Simulation summary

| crystal | space group | system | functional | remark | binding energy of interstitial Cl to the vacancy (positive if they attract, without zero-point energy) [eV] | binding energy of interstitial Cl to the vacancy (positive if they attract, with zero-point energy from r2SCAN) [eV] |
|---|---|---|---|---|---|---|
| Nb | Im-3m | Cl at a vacancy trap site, Cl next to 5 Nb | RPBE on rescaled r²SCAN geometries | not checked against measurements | 2.66 | 2.69 |